DFT results

PBE0-D3(BJ)//ωB97X-D3(BJ) gives fragmentation of the vapor-phase pyridine complex YCl3(C5H5N) on electron capture into Cl⁻ and YCl2(C5H5N) (py: pyridine) (remark: not checked against measurements) a thermochemical threshold energy at 0 K of 1.64 eV.
BEEF-vdW on rev-vdW-DF2 geometries gives an ordered monolayer of the phosphonic acid C11H25O3P (R-PO(OH)2 → RPO3H* + ½ H2, R = undecyl) on bare Pt(111) (5 molecules per nm², 1 per cell) (remark: not checked against measurements) a work function of the uncoated surface of 5.92 eV.
PBEsol on HSE06 geometries gives a nitrogen-for-oxygen substitution next to a scandium-for-hafnium substitution (N_O–Sc_Hf) in HZO (#7) (polar orthorhombic phase, Hf and Zr in alternate (001) planes, charge +3, spin 1/2, on the O site with 2 Hf and 1 Zr at a mean 2.11 Å, about C1 symmetry) a net spin on all the Hf atoms of 0.01 electrons, a net spin on all the N atoms of 0.50 electrons, a net spin on all the O atoms of 0.45 electrons, a net spin on all the Sc atoms of 0.02 electrons and a net spin on all the Zr atoms of 0.02 electrons.
r²SCAN ΔSCF on r²SCAN+rVV10 geometries gives an O atom (in C9H21O3Ti; bonded to C and Ti, and to Ti of the surface; one of 3 alike) of the adsorbed product of the step Ti(OiPr)4 → Ti(OiPr)3* + OiPr* on pristine TiN (100) facet (coverage 0.86 per nm²) (remark: not checked against measurements; not fully relaxed in its magnetic state; the product may have lower forms) an initial-state part of the O 1s shift (relative to O bonded to C and Ti in gaseous Ti(OiPr)4, after adding the adsorbate-free surface's work function) of 0.58 eV.
optB88-vdW//rev-vdW-DF2 predicts that the reaction 7 [Al(CH3)2Cl]2(g) + ZrI4(g) → ZrAl3(s) + 4 Al(CH3)2I(g) + 7 Al(CH3)Cl2(g) + 13 CH3(g) (remark: this method missed its lab check, putting depositions too far uphill) has an electronic reaction energy of 32.83 eV, a reaction free energy with each gas at 1 bar (200 °C) of 19.34 eV, a reaction free energy with each gas at 1 bar (300 °C) of 16.87 eV and a reaction free energy with each gas at 1 bar (400 °C) of 14.43 eV.
rev-vdW-DF2 predicts that the band of the Si-O stretch of OH bonded to Si (2 modes per cell) at the reacting site after the step O-H* + Si(nPr)(OMe)3 → O-Si(nPr)(OMe)2* + MeOH on a-SiO2 (4.1 OH/nm²) (1.5 nm² cell) (remark: one small patch, and a learned potential made the glass; the product may have lower forms) has a mean length of the stretching bonds of 1.627 Å.
PBEsol ΔSCF on r²SCAN+rVV10 geometries gives a C atom (bonded to H and 2 N; C-N 1.33 to 1.34 Å) of intact adsorbed 1,2,4-triazole on (-111)-oriented monoclinic ZrO2 after surface hydroxylation (4.5 × 10¹⁴ OH/cm² in bridging sites) (coverage 0.75 per nm²) (remark: its lab check passed, but had no case like this) a core-level C 1s binding energy (from the vacuum level of the adsorbate-free surface, calibrated to one measured line) of 291.71 eV.
DD-PBE0 on HSE06 geometries gives a tin-for-hafnium substitution next to a tin-for-hafnium substitution (Sn_Hf–Sn_Hf) in monoclinic hafnium oxide (charge -1, spin 1/2, about C1 symmetry, nucleus: O with 3 Hf at 2.12 to 2.20 Å and 1 Sn at 2.36 Å, 2.36 Å from the atom with the most spin) (remark: this charge is never the stable one) an isotropic ¹⁷O hyperfine coupling a of -55.9 MHz, an axial ¹⁷O hyperfine coupling b (A∥ = a + 2b) of -8.81 MHz and a net spin on the atom (in its Voronoi cell) of 0.070 electrons.